optB88-vdW//r2SCAN+rVV10 run on bare ruthenium(0001), reaction HfCl4 → HfCl3* + Cl* at a full inhibitor layer of methanethiol (bound by MeSH → CH3S* + ½ H2; 6.3 per nm²), less one molecule per cell,, 1.57 nm² of surface per supercell (remark: not checked against measurements; the inhibitors move aside, over an unknown barrier) finished: energy change of reaction from isolated reactants to adsorbed products = -1.38 eV